We ran r2SCAN on rescaled PBEsol geometries on a single O atom inserted into amorphous VN (begun with parallel moments, in one cell, at the highest saddle of the easiest endless path, with nearby atoms V 1.93, V 1.98, V 2.00 Å away, without zero-point energy) (remark: not checked against measurements; this functional tends to overestimate metals' moments; for H in metallic glasses such barriers are mostly above the measured ones; a learned potential made the glass) and found that its activation energy of permeation (per atom, from triplet O2 gas) is -1.30 eV.
When a single N atom inserted into amorphous Ru72B28 (in one cell, at the highest saddle of the easiest endless path, with nearby atoms Ru 1.88, Ru 1.90, Ru 1.93, Ru 1.97, Ru 2.32 Å away, without zero-point energy) is calculated with PBEsol on rescaled r2SCAN geometries (remark: not checked against measurements; for H in metallic glasses such barriers are mostly above the measured ones; a learned potential made the glass), the activation energy of permeation (per atom, from N2 gas) is 1.79 eV and the activation energy of diffusion is 1.71 eV.
We ran r²SCAN on a single S atom inserted into amorphous Ti35Si22N43 (single cell, highest barrier point of the minimum-energy percolating path, neighbor list N 1.95, Ti 2.35, 2.46, 2.48, 2.50, 2.93 Å, no zero-point correction) (remark: not checked against measurements; the glass itself settled at a saddle, which makes this unsure; for H in metallic glasses such barriers are mostly above the measured ones; a learned potential made the glass) and found that its activation energy of permeation (per atom, from triplet S2 gas) is 1.04 eV.
When an extra He atom in amorphous Ru50Ta50 (in one cell, at the highest saddle of the easiest endless path, with nearby atoms Ta 2.00, Ta 2.01, Ta 2.25, Ta 2.36, Ta 2.53 Å away, without zero-point energy) is calculated with PBEsol on rescaled r2SCAN geometries (remark: not checked against measurements; for H in metallic glasses such barriers are mostly above the measured ones; a learned potential made the glass), the activation energy of permeation (per atom, from He gas) is 3.94 eV and the activation energy of diffusion is 1.17 eV.
We ran RPBE on rescaled r2SCAN geometries on a single F atom inserted into amorphous Al60Ti40 (in one cell, at the highest saddle of the easiest endless path, with nearby atoms Al 1.84, Ti 2.12, Al 2.20 Å away, without zero-point energy) (remark: not checked against measurements; for H in metallic glasses such barriers are mostly above the measured ones; a learned potential made the glass) and found that its activation energy of permeation (per atom, from F2 gas) is -1.88 eV and its activation energy of diffusion is 1.16 eV.
When an extra S atom in amorphous WN (mean over cells, without zero-point energy) is calculated with r²SCAN (remark: not checked against measurements; an unconverged hop may be higher; for H in metallic glasses such barriers are mostly above the measured ones; a learned potential made the glass), the activation energy of permeation (per atom, from triplet S2 gas) is 3.97 eV.
When an extra Cl atom in amorphous Ru37Ta37N26 (mean over cells, without zero-point energy) is calculated with r²SCAN (remark: not checked against measurements; an unconverged hop may be higher; leaves out a cell with no converged saddle; for H in metallic glasses such barriers are mostly above the measured ones; a learned potential made the glass), the activation energy of permeation (per atom, from Cl2 gas) is 3.78 eV.
We ran r²SCAN on an extra H atom in amorphous Cu60Zr40 (mean over cells, without zero-point energy) (remark: this method missed its lab check on diffusion barriers; for H in metallic glasses such barriers are mostly above the measured ones; a learned potential made the glass) and found that its activation energy of permeation (per atom, from H2 gas) is -0.12 eV and its activation energy of diffusion is 0.79 eV.
We ran RPBE on rescaled r2SCAN geometries on a single F atom inserted into amorphous Ru80P20 (single cell, highest saddle along the lowest-barrier percolating path, neighbours Ru at 2.09, 2.16, 2.19, 2.24 Å, no ZPE) (remark: not checked against measurements; for H in metallic glasses such barriers are mostly above the measured ones; a learned potential made the glass) and found that its activation energy of permeation (per atom, from F2 gas) is 1.29 eV and its activation energy of diffusion is 1.90 eV.
When a single He atom inserted into amorphous WN (in one cell, at the highest saddle of the easiest endless path, with nearby atoms W 1.90, W 2.03, N 2.11, N 2.17 Å away, without zero-point energy) is calculated with RPBE on rescaled r2SCAN geometries (remark: not checked against measurements; for H in metallic glasses such barriers are mostly above the measured ones; a learned potential made the glass), the activation energy of permeation (per atom, from He gas) is 4.34 eV and the activation energy of diffusion is 3.32 eV.
When an extra C atom in amorphous MoN (in one cell, at the highest saddle of the easiest endless path, with nearby atoms Mo 1.91, N 1.95, Mo 2.07, Mo 2.22 Å away, without zero-point energy) is calculated with r²SCAN (remark: not checked against measurements; the glass itself settled at a saddle, which makes this unsure; for H in metallic glasses such barriers are mostly above the measured ones; a learned potential made the glass), the activation energy of permeation (per atom, from diamond) is 2.84 eV and the activation energy of diffusion is 2.94 eV.
We ran r²SCAN on an extra O atom in amorphous W64B20N16 (in one cell, at the highest saddle of the easiest endless path, with nearby atoms W 1.93, W 1.98, W 2.10 Å away, without zero-point energy) (remark: not checked against measurements; for H in metallic glasses such barriers are mostly above the measured ones; a learned potential made the glass) and found that its activation energy of permeation (per atom, from triplet O2 gas) is -0.44 eV and its activation energy of diffusion is 2.57 eV.
We ran PBEsol on rescaled r2SCAN geometries on a single N atom inserted into amorphous Ti35Si22N43 (averaged over structural models, ZPE neglected) (remark: not checked against measurements; exchange with the host's own atoms wasn't searched, and may be easier; for H in metallic glasses such barriers are mostly above the measured ones; a learned potential made the glass) and found that its activation energy of permeation (per atom, from N2 gas) is 0.29 eV.
We ran PBEsol on rescaled r2SCAN geometries on a single B atom inserted into amorphous W2N (in one cell, at the highest saddle of the easiest endless path, with nearby atoms W 2.05, W 2.12, W 2.14, W 2.17, W 2.21 Å away, without zero-point energy) (remark: not checked against measurements; for H in metallic glasses such barriers are mostly above the measured ones; a learned potential made the glass) and found that its activation energy of permeation (per atom, from α-rhombohedral B) is 1.27 eV and its activation energy of diffusion is 3.35 eV.
We ran PBEsol on rescaled r2SCAN geometries on an extra S atom in amorphous Ta2N (in one cell, at the highest saddle of the easiest endless path, with nearby atoms Ta 2.25, Ta 2.34, Ta 2.38, Ta 2.44, Ta 2.53, Ta 2.78 Å away, without zero-point energy) (remark: not checked against measurements; an unconverged hop may be higher; for H in metallic glasses such barriers are mostly above the measured ones; a learned potential made the glass) and found that its activation energy of permeation (per atom, from triplet S2 gas) is 0.34 eV.
When a single B atom inserted into amorphous TaN (one supercell, rate-limiting saddle of the lowest-barrier percolating path, N at 1.39 Å and Ta at 2.13, 2.33 and 2.36 Å nearby, without ZPE) is calculated with PBEsol on rescaled r2SCAN geometries (remark: not checked against measurements; for H in metallic glasses such barriers are mostly above the measured ones; a learned potential made the glass), the activation energy of permeation (per atom, from α-rhombohedral B) is 2.20 eV.
We ran RPBE on rescaled r2SCAN geometries on a single Ar atom inserted into amorphous WSi2 (in one cell, at the highest saddle of the easiest endless path, with nearby atoms W 2.59, Si 2.61, Si 2.62, Si 2.65, Si 2.70, W 3.21, W 3.32 Å away, without zero-point energy) (remark: not checked against measurements; for H in metallic glasses such barriers are mostly above the measured ones; a learned potential made the glass) and found that its activation energy of permeation (per atom, from Ar gas) is 8.57 eV.
We ran PBEsol on rescaled r2SCAN geometries on a single He atom inserted into amorphous Ta36Si14N50 (in one cell, at the highest saddle of the easiest endless path, with nearby atoms Ta 1.88, N 1.96, N 1.97, N 1.99, N 2.16, Ta 2.29, Ta 2.41 Å away, without zero-point energy) (remark: not checked against measurements; a cell of the glass isn't fully settled; the settled glass's own saddles weren't calculated, which makes the barrier unsure; for H in metallic glasses such barriers are mostly above the measured ones; a learned potential made the glass) and found that its activation energy of permeation (per atom, from He gas) is 3.19 eV and its activation energy of diffusion is 2.66 eV.